First-principles data

At the BEEF-vdW on rev-vdW-DF2 geometries level, an ordered monolayer of the phosphonic acid C7H9O3P (R-PO(OH)2 → RPO3H* + H*, R = benzyl, H* on a surface anion) on bare TiO2(110) in the rutile structure (remark: this kind of calculation missed its lab check; sensitive to the slab's thickness; at one density or more, not every molecule is bonded to the surface; at one density or more, protons moved, so the layer isn't quite the equation's product) shows a most favourable monolayer density in terms of energy per molecule (of 2.61, 3.49 and 5.23) of 2.61 molecules/nm².

At the r2SCAN+rVV10 on rev-vdW-DF2 geometries level, an ordered monolayer of the thiol C10H5F17S (R-SH → RS* + H*, R = 1H,1H,2H,2H-perfluorodecyl, H* on a surface anion) on bare tetragonal SrTiO3(001), TiO2-ended (remark: this kind of calculation missed its lab check) shows a most favourable monolayer density in terms of energy per molecule (of 1.65, 2.2 and 3.3) of 1.65 molecules/nm².